* chalcopyrite MgSiAs<sub>2</sub>, bands: hse06, direction: fastest, kelvin: 600, field: 100, length: 50, height: 0.05: ensemble Monte Carlo (on r²SCAN's valleys corrected by HSE06, with an input set by hand) (remark: with an input chosen by hand) electron peak velocity v<sub>peak</sub> at 600 K 0.462 10⁷ cm/s, applied field at 600 K needed to bring electrons to 90% of their highest drift velocity 97 kV/cm, relative decrease in electron velocity between the peak-velocity field and twice that field at 600 K 8 %, drift velocity of electrons at 600 K in an electric field of 100 kV/cm 0.42 10⁷ cm/s, average electron energy at 100 kV/cm and 600 K 0.173 eV, average electron velocity over the first 50 nm at 100 kV/cm and 600 K 0.43 10⁷ cm/s
* orthorhombic Bi<sub>2</sub>SiO<sub>5</sub> [Cmc2<sub>1</sub>, No. 36]: ensemble Monte Carlo (on r²SCAN's valleys corrected by HSE06) (remark: with couplings borrowed from higher states) electron peak velocity v<sub>peak</sub> at 600 K 0.836 10⁷ cm/s, applied field at 600 K needed to bring electrons to 90% of their highest drift velocity 780 kV/cm, electron mobility parallel to the electric field at 600 K (Monte Carlo) 12 cm²/(V s), average electron energy at 100 kV/cm and 600 K 0.079 eV, average electron velocity over the first 50 nm at 100 kV/cm and 600 K 0.11 10⁷ cm/s, drift velocity of electrons at 600 K in an electric field of 100 kV/cm 0.11 10⁷ cm/s